First-principles data

Calculations on the gas-phase reaction TiCp(NMe2)3 → Ti(NMe2)3 + Cp with PBE0-D3(BJ) yield a shortest Ti-C bond to the ligand that leaves, measured in the reactant before dissociation of 2.398 Å, a largest Ti-C separation between the centre and the leaving ligand in the reactant of 2.426 Å, a total Wiberg-Mayer bond order to the leaving ligand of 0.98, a q_Bader(leaving ligand) in the reactant of -0.52 e and an electronic bond dissociation energy without fragment relaxation of 420 kJ mol⁻¹.